- CH3C(C)CH3/β-Mo2N(001) (mixed Mo/N termination): rev-vdW-DF2 (remark: this method missed its lab check) formation energy (against CH4(g) and H2(g)) 2.28 eV
- an interstitial N2 molecule in amorphous InGaZnO4, at a site beside a void where it rests at charge 0 as an N2 molecule, with N bonded to no metal, and N bonded to Zn at 2.38 Å, Fermi level at the conduction band minimum, against N2 gas: HSE06 (relaxed in HSE06) (remark: a learned potential made the glass; not checked against measurements; without dispersion; one site in one model) formation energy (charge 0) 1.51 eV
- Al(CH3CH(CH2)CH3)Cp adsorbed on Al-terminated Al3Ta(110): optB88-vdW//rev-vdW-DF2 (remark: the same calculation in rev-vdW-DF2 missed its lab check) formation energy (against Al(s), CH4(g) and H2(g)) 7.05 eV
- cyclo[C(CF3)CHC(CF3)OSiHO]* on Ir(211): rev-vdW-DF2 (remark: this method missed its lab check) formation energy (against HF(g), CH4(g), H2O(g), SiH4(g) and H2(g)) 4.86 eV
- Ti(N(CH3)2)2Cl adsorbed on Si-terminated C49-TiSi2(021) (axes a < c < b): rev-vdW-DF2 (remark: this method missed its lab check) formation energy (against Ti(s), CH4(g), NH3(g), HCl(g) and H2(g)) -0.55 eV
- CoH adsorbed on Co/Si-terminated CoSi(100): optB88-vdW//rev-vdW-DF2 (remark: the same calculation in rev-vdW-DF2 missed its lab check) formation energy (against Co(s) and H2(g)) 0.47 eV
- Ti(CH3)F3(ads) on Al3Ti(110) with Al termination: rev-vdW-DF2 (remark: this method missed its lab check) formation energy (against Ti(s), CH4(g), HF(g) and H2(g)) -5.80 eV
- RhCl(PF3) adsorbed on Rh(111) precovered with 4.0 I per nm², 1.01 nm² cell: r2SCAN+rVV10//rev-vdW-DF2 (remark: the same calculation in rev-vdW-DF2 missed its lab check on clean surfaces; the slab's lower magnetic state isn't used) formation energy (against Rh(s), HCl(g), HF(g), PH3(g) and H2(g)) -3.30 eV, change in adsorption energy from the clean surface (positive if weaker) 0.56 eV
- oxygen adatom on oxygen-precovered molybdenum (110) (11.4 × 10¹⁴ preadsorbed atoms/cm²), simulation cell of 1.75 nm² in the surface plane: r2SCAN+rVV10//rev-vdW-DF2 (remark: the same calculation in rev-vdW-DF2 missed its lab check on clean surfaces; the layer rearranges into a lower form than its reference) formation energy (against H2O(g) and H2(g)) -1.12 eV
- Al(C2H5)Cl(ads) on Al-terminated CuAl2(001), θ phase: optB88-vdW//rev-vdW-DF2 (remark: the same calculation in rev-vdW-DF2 missed its lab check) formation energy (against Al(s), CH4(g), HCl(g) and H2(g)) -1.02 eV
- SiClCH3 on the silicon-terminated PtSi(011) surface, Miller index referred to axes b < a < c: r2SCAN+rVV10//rev-vdW-DF2 (remark: the same calculation in rev-vdW-DF2 missed its lab check) formation energy (against CH4(g), SiH4(g), HCl(g) and H2(g)) -1.33 eV
- substitutional F at the O site in a-InGaZnO with In:Ga:Zn = 4:1:1, O site, pre-defect bonds 1.85/1.87 Å to Ga and 2.13 Å to In, E_F = E_C, vs. ½F2 and ½O2: HSE (remark: a learned potential made the glass; not checked against measurements; one site in one model; in a larger cell the conduction band may take its electrons; includes a lasting rearrangement of the glass) formation energy (charge -1) 2.58 eV
- atomic C adsorbed on Si-terminated IrSi(011) (axes b < a < c): RPBE//rev-vdW-DF2 (remark: the same calculation in rev-vdW-DF2 missed its lab check) formation energy (against CH4(g) and H2(g)) 3.12 eV
- MoP (P-6m2), neutral phosphorus vacancy defect (VP), chemical potentials bounded by the elemental phases or spontaneous vacancy formation, competing compounds not considered: RPBE on r2SCAN geometries (remark: not checked against measurements) formation energy (Mo-rich) 1.54 eV, formation energy (P-rich) 2.80 eV
- interstitial N2 in an amorphous In–Ga–Zn oxide with atomic ratio In:Ga:Zn = 2:1:2, site: beside a void, species at charge 0: N2 molecule, metal bonds: none for one N and Zn at 2.34 Å for the other, Fermi level: CBM, reference: N2 gas: HISS (remark: a learned potential made the glass; not checked against measurements; without dispersion; one site in one model) formation energy (charge 0) 1.58 eV
- Ru(cyclo[CCHCHCHCHCH])(chd) adsorbed on Ru(10-15), chd: 1,3-cyclohexadiene: optB88-vdW//rev-vdW-DF2 (remark: the same calculation in rev-vdW-DF2 missed its lab check) formation energy (against Ru(s), CH4(g) and H2(g)) 8.59 eV
- chlorine incorporated in place of oxygen in an amorphous In-Ga-O network (In-to-Ga ratio of 1 to 1), O site originally coordinated by two Ga (1.98, 2.04 Å) and two In (2.16, 2.54 Å), Fermi level at the CBM, relative to ½Cl2 and ½O2: r²SCAN (remark: a learned potential made the glass; not checked against measurements; one site in one model; in a larger cell the conduction band may take its electrons) formation energy (charge -1) 4.14 eV
- CCHCHCHC on the Al/Ni-terminated (110) surface of NiAl: r2SCAN+rVV10//rev-vdW-DF2 (remark: the same calculation in rev-vdW-DF2 missed its lab check) formation energy (against CH4(g) and H2(g)) 6.93 eV
- CH3CH(CH3)C(CH3)CH3(ads) on RuAl(100) with Al termination: rev-vdW-DF2 (remark: this method missed its lab check) formation energy (against CH4(g) and H2(g)) 3.18 eV
- fluorine incorporated in place of oxygen in an amorphous In-Zn-O network (In-to-Zn ratio of 1 to 5), O site originally coordinated by three Zn (2.02, 2.04, 2.05 Å) and one In (2.30 Å), E_F at the CBM, referenced to ½F2 and ½O2: HSE06 (relaxed in HSE06) (remark: a learned potential made the glass; not checked against measurements; one site in one model) formation energy (charge +1) -1.01 eV
- CH2CH adsorbate on Ni(111): optB88-vdW//rev-vdW-DF2 (remark: the same calculation in rev-vdW-DF2 missed its lab check) formation energy (against CH4(g) and H2(g)) 1.88 eV
- Ti(CH3CH(CH3)O)4(NH2) adsorbed on N/Ti-terminated TiN(100): optB88-vdW//rev-vdW-DF2 (remark: the same calculation in rev-vdW-DF2 missed its lab check) formation energy (against Ti(s), CH4(g), H2O(g), NH3(g) and H2(g)) -1.39 eV
- CH3C(C)CH2(ads) on Mo5Si3(110) with Si termination: optB88-vdW//rev-vdW-DF2 (remark: the same calculation in rev-vdW-DF2 missed its lab check) formation energy (against CH4(g) and H2(g)) 3.36 eV
- an interstitial O2 molecule in amorphous In-Ga-Zn oxide (In:Ga:Zn = 1:4:1), at a site beside a void where it rests at charge 0 as a triplet O2 molecule, with O bonded to Zn at 2.44 Å, and O bonded to no metal, Fermi level at the conduction band minimum, against O2 gas: HSE06 (relaxed in HSE06) (remark: a learned potential made the glass; not checked against measurements, and a related check on crystals missed; without dispersion; one site in one model) formation energy (charge 0) 1.61 eV, formation energy (charge -1) 0.91 eV, formation energy (charge -2) -0.36 eV
- CH3N(C)CH3 adsorbed on Al/Rh-terminated RhAl(110): RPBE//rev-vdW-DF2 (remark: the same calculation in rev-vdW-DF2 missed its lab check) formation energy (against CH4(g), NH3(g) and H2(g)) 3.95 eV
- Mo(cyclo[CCHCHCHCH])Cp adsorbed on Si-terminated hexagonal MoSi2(10-11): optB88-vdW//rev-vdW-DF2 (remark: the same calculation in rev-vdW-DF2 missed its lab check) formation energy (against Mo(s), CH4(g) and H2(g)) 9.79 eV
- substitutional F at the O site in a-InGaZnO with In:Ga:Zn = 2:2:1, O position with first-shell In at 2.04, 2.06, 2.07 Å in the undefected host, E_F at the CB minimum, (1/2)F2 and (1/2)O2 as energy references: HISS (remark: a learned potential made the glass; not checked against measurements; one site in one model) formation energy (charge +1) -0.40 eV, formation energy (charge -1) 0.28 eV
- interstitial C near the interface of SiO2 with the ±c faces of 4H-SiC, 2.4 Å into the 4H-SiC from interface 2, the C face, (000-1), of 4H-SiC against SiO2, bonded to 2 C at charge +2, bonded to 2 C + 2 Si at charge -2, Fermi level at the VBM of 4H-SiC, against graphite: HSE (remark: one site in one model; not checked against measurements) formation energy (charge +2) 0.83 eV, formation energy (charge +1) 1.95 eV, formation energy (charge 0) 3.30 eV, formation energy (charge -1) 6.13 eV, formation energy (charge -2) 9.40 eV
- cyclo[CH2CH2CH2CH2CH]* on Co(0001): RPBE//rev-vdW-DF2 (remark: the same calculation in rev-vdW-DF2 missed its lab check) formation energy (against CH4(g) and H2(g)) 5.47 eV
- substitutional F at the O site in a-InGaZnO with In:Ga:Zn = 3:1:2, O site with original O–In bond lengths of 2.10, 2.18, 2.21 and 2.27 Å, E_F at the CBM, referenced to ½F2 and ½O2: r²SCAN (remark: a learned potential made the glass; not checked against measurements; one site in one model) formation energy (charge +1) -1.44 eV
- hydrogen interstitial near the heterointerface of an amorphous HfO2 film on amorphous SiO2, z = 0.5 Å into a-SiO2 (z = 0 at interface 2), nearest bonded atoms 1 O at q = +1 and 1 Si at q = -1, ε_F = ε_VBM of a-HfO2, μ set by molecular H2: HSE (remark: one site in one model; the H stays a proton, with its electrons on the stack's own atoms; not checked against measurements) formation energy (charge 0) 2.09 eV
- SiClOCH(CH2N(CH3)2)(CH3) adsorbed on Ni/Si-terminated NiSi(010) (axes b < a < c): r2SCAN+rVV10//rev-vdW-DF2 (remark: the same calculation in rev-vdW-DF2 missed its lab check; some starts fell apart, so it may be short-lived) formation energy (against CH4(g), NH3(g), H2O(g), SiH4(g), HCl(g) and H2(g)) 1.09 eV